Computed values

compound	system	theory	remark	result
α-quartz SiO2(0001) with a geminal silanol density of 9.7 nm⁻²	reacted Zr(NEtMe)4 (turned into C12H33N4Zr (with H from the slab, on O)), coverage 0.70 per nm²	r2SCAN on r2SCAN+rVV10 geometries	other products may be lower	shift of the vacuum level by the adsorbate (relative to the adsorbate-free surface) -0.63 eV
gas-phase dissociative ionization e⁻ + BBr3(PMe3) → BBr3 + PMe3⁺ + 2 e⁻	-	PBE0-D3(BJ)//ωB97X-D3(BJ)	not checked against measurements	thermochemical threshold energy at 0 K 9.25 eV
180° domain wall on (010) in polar orthorhombic (Pca21) HfO2	with the tetragonal pattern reversed and the polar layers shifted by half a cell, strained across the polar axis by 0% along a and -3% along b	PBEsol	not checked against measurements	change in polarization across the wall (with oxygen staying in its cation tetrahedron) 119.1 μC/cm²
Pd_2 on Si(111):CH3, one CH3 per outermost Si atom	unreacted with the surface	rev-vdW-DF2	the same calculation in r2SCAN+rVV10 missed its lab check; an atom lies within the surface; a lower flat form between the capping groups may have been missed; a much lower form may have been missed; rests on an intact structure that is metastable against reacting with the surface; a lower structure may have been missed; the heaped form may be barely stable, or a saddle	energy of the heaped or upright form less the flat-lying form -0.74 eV
a-In–Ga–Zn–O with cation ratio In:Ga:Zn = 1:3:6	O atom (of a hydroxyl; neighbours Zn at 1.97 Å (which has 4 O), In at 2.14 Å (5 O); H at 0.970 Å; 0.97 Å from the defect) at interstitial H (charge +1; as a hydroxyl; nearest metals Zn at 2.5 Å, Zn at 2.5 Å, In at 2.7 Å, Ga at 2.9 Å and Zn at 3.0 Å)	HSE06 ΔSCF on r2SCAN geometries	a learned potential made the glass; the structure isn't a minimum in HSE06; without the cell's charged background, about 0.2 eV higher per unit of positive charge	core-level O 1s binding-energy shift (relative to its element's mean in the defect-free film) 1.25 eV
rearranged OH-bearing amorphous Al2O3 surface at an adsorbed HCl coverage of 5.4 nm⁻²	1.11 nm² cell	r2SCAN+rVV10	a rebuilt layer, which a real surface needn't reach; one patch of a glass that a learned potential made	mean Bader charge before the modification (surface Al bonded to 1 Cl of the added atoms) 2.58 e; mean Bader charge after the modification (surface Al bonded to 1 Cl of the added atoms) 2.57 e; mean length of the intact back bonds to O before the modification (surface Al bonded to 1 Cl of the added atoms) 1.772 Å; mean length of the intact back bonds to O after the modification (surface Al bonded to 1 Cl of the added atoms) 1.806 Å
macedonite (lead titanate)	O-site S, on the 1b site with 1 Ti neighbours at a mean 1.76 Å, with the pure elements as reservoirs	r2SCAN with HSE06 band edges	not checked against measurements	formation energy with Fermi level in mid gap 3.18 eV; most stable charge with Fermi level in mid gap 0.00 e
amorphous In-Zn mixed oxide with a molar In-to-Zn ratio of 5:1	O atom (bonded to 2 In and 2 Zn; 3.27 Å from the defect) at interstitial H (charge -1; as H on metal; nearest metals In at 1.9 Å, In at 2.0 Å, In at 2.2 Å, In at 3.2 Å and Zn at 3.3 Å)	r²SCAN	such values missed their lab check; a learned potential made the glass; usually not the lowest form at this charge	quadrupole coupling C_Q of ¹⁷O -4.16 MHz; field-gradient asymmetry η 0.62